DFT results

bare Ru(0001), surface Ru atom (bonded to 9 Ru, and to O of the adsorbate; level with the adsorbate-free surface's top heavy atom) beside intact adsorbed SiMe3(OH), coverage 0.99 per nm² by r2SCAN ΔSCF on r2SCAN+rVV10 geometries (remark: its lab check passed, but had no case like this) -> Ru 3d5/2 binding energy (referenced to the Fermi level, calibrated to one measured line) 279.83 eV, Ru 3d5/2 relative binding energy (substrate line set to zero) -0.16 eV, initial-state Ru 3d5/2 chemical shift referenced to the substrate signal -0.11 eV, final-state component of the Ru 3d5/2 CLS (referenced to the substrate line) -0.05 eV